Calculated properties

We ran DFT (r2SCAN) on beta-tungsten diphosphide (ε<sub>biax</sub> = +2% in the (001) plane) and found that its density of electronic states g(E) within roughly 0.2 eV on either side of the Fermi level is 0.189 states/eV per atom, its total energy per atom referenced to zero strain is 14.93 meV/atom and its mean biaxial stress (tension positive) is 7.812 GPa.

When In<sub>3</sub>GaPSb<sub>3</sub> [R3m] (at 1.5 GPa) is calculated with r2SCAN+D4, the density of electronic states g(E) within roughly 0.2 eV on either side of the Fermi level is 0.028 states/eV per atom.